Calculated properties

Ce-substituted Hf0.25Zr0.75O2 with the tetragonal P42/nmc structure and an Ce cation fraction of 6.25%, fully relaxed, single Zr23Hf7Ce2O64 SQS by GGA-PBEsol (remark: the same calculation in r2SCAN+rVV10 missed its lab check) → εr^S (static, mean) 54.4, lowest principal clamped static permittivity ε^S 21.0, intermediate principal static dielectric constant at constant strain 68.9, largest principal static εr at constant strain 73.2
gas-phase dissociation Ta(allyl)Cl4⁺ (rearranged) → TaCl4 + allyl⁺ by ωB97M-V//ωB97X-D3(BJ) (remark: not checked against measurements) → E_diss at 0 K 1.44 eV
TaTiN2 (space group I41/amd), alloy with ordered site occupancies by optB86b-vdW on r2SCAN geometries → formation energy from the elements -1.53 eV/atom
fcc Cu(111) / Rh2Si-terminated MnP-type RhSi(101) junction, stack order bottom → top, 20:4 coincidence-lattice match, strained by at most 1.8%, twist angle 10° between consecutive crystals' close-packed rows by r²SCAN (remark: an idealized interface) → interplanar distance across the Cu/RhSi interface (Cu lower, RhSi upper) 2.25 Å, shortest interfacial Cu–Si bond length, lower Cu to upper RhSi 2.35 Å, shortest interfacial Cu–Rh bond length, lower Cu to upper RhSi 2.43 Å
Si-terminated (0001) surface of 4H-SiC with one hydrogen atom adsorbed on each terminal Si, surface C atom (bonded to 4 Si, and to Ru of the adsorbate; 0.6 Å below the adsorbate-free surface's top heavy atom) beside reacted RuO4 (split into ORu (on C and Si) and 3 × OH (with H from the slab, on Si)), coverage = 1.02/nm2 by PBEsol ΔSCF on r2SCAN+rVV10 geometries (remark: its lab check passed, but had no case like this; other products may be lower) → C 1s core-electron binding energy (CEBE) from the adsorbate-free substrate's vacuum level on a scale anchored to one measured line 288.45 eV, C 1s core-level shift with respect to the substrate line 0.29 eV
reduced-density amorphous InGaZnO4 (ρ = 5.53 g cm⁻³), In atom (bonded to 5 O at 2.07 to 2.28 Å), defect-free, melt-quenched sample 2 by r2SCAN with semicore states (remark: such values missed their lab check, which had only other elements; a learned potential made the glass; the sign means little, as η is near 1) → ¹¹⁵In C_Q -108 MHz
aqueous cleavage of the Si-Si bond of SiH(NH2)2-SiH3 (a cluster model of silicon-rich nitride) by HF2⁻, 3 additional explicit water molecules, 1 M etchant, associative mechanism by r2SCAN-D4/SMD//B3LYP-D4 (remark: this method missed its lab check) → Gibbs free energy of the reactant complex relative to the separated reactants at 25 °C 23.3 kJ/mol, Gibbs free energy of the first intermediate (adduct) relative to the separated reactants at 25 °C -35.5 kJ/mol, G(TS2) − ΣG(isolated reactants) for the Si–F bond-forming step at 25 °C 20.3 kJ/mol, ΔG of the second intermediate vs. separated reactants (adduct, 25 °C) -13.4 kJ/mol, Gibbs energy of the third transition state relative to the separated reactants (Si-Si breaks, 25 °C) 14.3 kJ/mol, ΔG(isolated reactants → IM3) at 25 °C (bond broken and new group on the center in IM3) -29.9 kJ/mol
B2 ruthenium monoaluminide (space group Pm-3m), lithium incorporated on the ruthenium sublattice (LiRu) by GGA-PBEsol (remark: not checked against measurements) → trace of the relaxation volume tensor 1.4 Å3, dE_f/dε for biaxial strain in the (001) plane, tension positive -20 meV/%, dE_f/dε (uniaxial stress ∥ [100], tensile ε > 0) -7 meV/%
gallium(III) nitride (GaN) (space group P63mc), wurtzite, uniaxial strain perpendicular to the (11-20) plane, in-plane lattice parameters fixed by r²SCAN → energy relative to the unstrained structure at 18% tensile strain 302.9 meV atom⁻¹, energy relative to the unstrained structure at 21% tensile strain 387.2 meV atom⁻¹, energy relative to the unstrained structure at 24% tensile strain 474.2 meV atom⁻¹, energy relative to the unstrained structure at 27% tensile strain 561.8 meV atom⁻¹, energy relative to the unstrained structure at 30% tensile strain 647.8 meV atom⁻¹
clean NiAl(110), Al atom (bonded to 3 C, and to 2 Ni and Al of the surface) of intact adsorbed AlEt3, coverage = 1.08/nm2 by PBEsol ΔSCF on r2SCAN+rVV10 geometries (remark: its lab check passed, but had no case like this) → Al 2p3/2 core-level shift with respect to the substrate line -0.14 eV
SiH2N(CH3)2 adsorbed on Si-terminated IrSi(011) (axes b < a < c) by RPBE//rev-vdW-DF2 (remark: the same calculation in rev-vdW-DF2 missed its lab check; some starts fell apart, so it may be short-lived) → formation energy with CH4(g), NH3(g), SiH4(g) and H2(g) as reference species 0.61 eV
CH3CH2CHCH2 adsorbed on the Ru(10-15) surface by r2SCAN+rVV10//rev-vdW-DF2 (remark: the same calculation in rev-vdW-DF2 missed its lab check) → Ead (negative = bound) -2.34 eV, E_form using CH4 gas and H2 gas as references 1.55 eV
breaking of the Si-O bond in a cluster model of SiGe oxide, Si(OH)3-OGe(OH)3, on reaction with HF in the aqueous phase, 3 additional explicit water molecules, 1 M etchant, associative mechanism by LC-ωPBE-D3(BJ)/SMD//B3LYP-D4 (remark: this method missed its lab check) → Gibbs free energy of the reactant complex relative to the separated reactants at 25 °C 14.2 kJ/mol, activation free energy ΔG‡ from the isolated reactants to TS1 at 25 °C (H transfer with formation of the Si-F bond) 51.2 kJ/mol, Gibbs free energy of the first intermediate (adduct) relative to the separated reactants at 25 °C 30.8 kJ/mol, relative Gibbs energy of TS2 (hydrogen transfer, 25 °C, separated reactants as zero) 30.2 kJ/mol, ΔG of the second intermediate vs. separated reactants (adduct, 25 °C) 27.7 kJ/mol, Gibbs free energy change from the isolated reactants to transition state 3 (silicon–oxygen bond scission) at 25 °C 32.6 kJ/mol
amorphous Al2O3 film surface with an areal OH density of 7.2/nm², reaction [C6H13S]* + Mo(CO)6 → [C6H13S]Mo(CO)5* + CO at a full inhibitor layer of hexanethiol (bound by HexSH + OH* → C6H13S* + H2O; 4.5 per nm²), less one molecule per cell,, cell footprint 1.11 nm², gas pressure set to 10 Pa by transition-state theory on optB88-vdW//r2SCAN+rVV10 (remark: not checked against measurements; one patch of a glass that a learned potential made; the slab has a lower form; with estimated vibrations) → activation energy for reaction out of the adsorbed state from the Arrhenius equation at 250 °C 2.39 eV, decadic logarithm of the rate coefficient in s⁻¹ for reaction out of the adsorbed state at 250 °C -10.8, log10 of the rate constant of the reverse reaction in s⁻¹ at 250 °C 4.9, lg of the reactive collision probability at the surface at 250 °C -21.3
the aqueous equilibrium [MoO(OH)4]⁻ + H2O ⇌ [MoO(OH)5]²⁻ + H⁺ by ωB97M-V/C-PCM//B3LYP-D4 with no outer waters and a literature proton hydration energy (remark: the same calculation in ωB97M-V/SMD missed its lab check) → pKa (25 °C) 26.7
aqueous cleavage of the Si-O bond of Si(CH3)2(CH2OC(O)(C(CH3)(=CH2)))-OCH2CH3 by OH⁻, 3 additional explicit water molecules, 1 M etchant, associative mechanism by ωB97M-V/SMD//B3LYP-D4 (remark: this method missed its lab check) → ΔG‡ at 25 °C (maximum rise in G from the reactants or any prior minimum) 55.5 kJ/mol, log10(k_Eyring/s⁻¹) per bond at 25 °C with 1 mol/L etchant 3.1, decimal logarithm of the second-order Eyring rate coefficient per bond in dm³ mol⁻¹ s⁻¹ at 25 °C and infinite dilution 3.1
Mg-doped polar orthorhombic HfO2 (Pca2₁) with Mg on 3.12% of cation sites and charge-compensating vacancies on 1.56% of O sites, coherent with the (001) plane of the polar phase at +3% biaxial strain, in its own most stable orientation, one SQS supercell (Hf31MgO63) by HSE06 on r2SCAN+rVV10 geometries (remark: not checked against measurements) → film energy relative to the polar orthorhombic phase (Pca2_1) film -21.8 meV per formula unit
amorphous SiO2 with 4.1 OH per nm², reaction [C2H3O2]* + Ru(tmm)(CO)3 → [C2H3O2]Ru(tmm)(CO)2* + CO (Ru(tmm)(CO)3 = tricarbonyl(trimethylenemethane)ruthenium) at a full inhibitor layer of acetic acid (bound by AcOH + OH* → C2H3O2* + H2O; 3.4 per nm²), less one molecule per cell,, 1.45 nm² cell by ωB97M-V//r2SCAN+rVV10 (remark: not checked against measurements; one patch of a glass that a learned potential made; the slab has a lower form) → ΔE_rxn (separated reactants → adsorbed products) 0.53 eV, reaction energy including product desorption, relative to the separated reactants 0.71 eV
an O vacancy with added N near the interface of amorphous HfO2 on amorphous In2O3, 5.4 Å into the amorphous HfO2 from interface 1 by r²SCAN (remark: one site in one model; a nearby site is lower; a lower state of another sort isn't counted; a lower structure may be missing; not checked against measurements) → E_bind of N (isolated-atom reference, positive = stable against loss of the atom), EF at the amorphous In2O3 CBM 3.23 eV
amorphous In-Ga-Zn oxide (In:Ga:Zn = 5:1:3), O atom (bonded to 1 In and 2 Ga; 1.65 Å from the defect) at interstitial H (charge -1; as a hydroxyl; nearest metals Ga at 2.4 Å, In at 2.4 Å, In at 2.7 Å, Ga at 2.9 Å and In at 2.9 Å) by r²SCAN (remark: such values missed their lab check; a learned potential made the glass; the structure isn't a minimum in HSE06; metals trap two of the electrons, and in HSE06 such forms are almost never as stable as charge +1; includes a lasting rearrangement of the glass) → ¹⁷O C_Q 4.92 MHz, EFG tensor asymmetry 0.48
bare Mo(110), P atom (bonded to 3 H, and to Mo of the surface) of intact adsorbed PH3, coverage 0.89 per nm² by PBEsol ΔSCF on r2SCAN+rVV10 geometries (remark: not checked against measurements; at best metastable, as a reacted form is lower) → P 2p3/2 binding energy shift relative to P bonded to 3 H in gas-phase PH3, with the work function of the adsorbate-free surface added -2.75 eV
perovskite-type NdInO3, orthorhombic Pnma, pseudocubic axes a ≤ b ≤ c, single domain at 0 K, cell clamped at its zero-stress geometry by GGA-PBEsol → zero-frequency relative permittivity along a 26.2, static εr along b 20.4, static εr along c 20.4
glassy Ga2O3, Ga atom (bonded to 6 O at 1.89 to 2.17 Å), defect-free, melt-quenched sample 2 by r2SCAN with semicore states (remark: such values missed their lab check; a learned potential made the glass) → ⁷¹Ga quadrupole coupling C_Q (eQV_zz/h) -11.9 MHz
first transition state in the aqueous cleavage of the Si-Si bond of SiH-Si under the dimer of a nine-atom cage cut from Si(100) and capped with H (a cluster model of silicon) by HF2⁻, 3 further explicit waters, etchant at 1 mol/L, direct path with no adduct; at this point: Si-F forms and Si-Si breaks by B3LYP-D4/C-PCM → r(Si–Si_leaving) 3.436 Å, abs(ν_imag) 38 cm⁻¹, length of the partially formed Si-F bond 1.667 Å, angle θ between the incipient bond and the bond to the leaving group (LG) 74 °
the gas-phase dissociative ionization e⁻ + RuO2Br2 → RuO2Br + Br⁺ + 2 e⁻ by CCSD(T)//ωB97X-D3(BJ) (remark: not checked against measurements; some of this molecule's thresholds have a large triples correction) → thermodynamic threshold energy at 0 K 13.59 eV
dissociation of adsorbed CH3C(C)O into adsorbed CH3CC and O on Cu(111) by rev-vdW-DF2 (remark: this method missed its lab check) → forward activation barrier from the adsorbed reactant 1.14 eV
the aqueous conversion of [Cr(HO2)3(H2O)3] (octahedral, quartet, ligand bound by 3 O, protonated at O ×3) to [Cr(HO2)3(H2O)2] (octahedral, quartet, ligand bound by 3 O and 1 OH, protonated at O ×2 and coordinated O), balanced by liquid water; ligand, in any protonation state: peroxide by LC-ωPBE-D3(BJ)/SMD//B3LYP-D4 with no outer waters (remark: not checked against measurements) → standard free energy change ΔG° at 25 °C 15.1 kJ/mol
an interstitial H2 molecule in amorphous In-Ga-Zn oxide (In:Ga:Zn = 5:1:6), mean over sites beside voids by HSE06 + transition-state theory with r2SCAN prefactors (remark: a learned potential made the glass; not checked against measurements) → log10(Γ/s⁻¹) of the minimum-barrier H2 → H(metal) + hydroxyl transition, q = 0, T = 100 °C 7.5, log10(Γ/s⁻¹) of the minimum-barrier H2 → H(metal) + hydroxyl transition, q = 0, T = 250 °C 8.8, log10(Γ/s⁻¹) of the minimum-barrier H2 → H(metal) + hydroxyl transition, q = 0, T = 400 °C 9.5
Ti-substituted HfO2 with the tetragonal P42/nmc structure and an Ti cation fraction of 12.5%, fully relaxed, single Hf28Ti4O64 SQS by GGA-PBEsol (remark: not checked against measurements; the tetragonal cell is distorted, and is tetragonal only on average; the cell is held, and may deform if free) → average ion-clamped dielectric constant ε∞ 5.34
free-standing (100) slab of polar orthorhombic (Pca21) ZrO2 with 6 cation layers, polar axis along c, 1 HCl adsorbed on each surface per 26 Å² cell by one-shot HSE06 on r2SCAN+rVV10 orbitals and geometries (remark: not checked against measurements; sensitive to the arrangement of H; the k-mesh can miss a band edge) → EA (bulk band edge, mean of both faces) 3.58 eV
fluorinated monoclinic HfO2(-111), with 18.3 F per nm², one impact of a neutral 15 eV Ar atom, incident along the normal, aimed at a point 0.1 Å from the highest atom, which is F, on a line that passes 0.08 Å from F 1.8 Å above the top and 0.69 Å from Hf at the top, slab at 0 K, at the moment of the greatest force on the projectile by r2SCAN molecular dynamics (remark: one trajectory, not a mean) → force on the incident particle 20.6 eV/Å, projectile distance to the closest fluorine atom 1.67 Å, instantaneous penetration depth of the projectile from the topmost host atom (negative above it) -3.11 Å
gas-phase dissociation HfCl4(OMe2) → HfCl3(OMe2) + Cl by PBE0-D3(BJ)//ωB97X-D3(BJ) (remark: not checked against measurements) → bond dissociation energy at 0 K 5.06 eV